DFT results

compound & symmetry & method & result \\
\hline
MnTiO$_{4}$ & Pmc2$_{1}$ & r²SCAN+U & crystallographic density D$_{x}$ 4.29 g/cm^3 \\
MoP$_{2}$S$_{2}$ & P3m1 & rev-vdW-DF2 & crystallographic density D$_{x}$ 3.86 g/cm^3; energy above the lowest-energy combination of other phases 25 meV/atom \\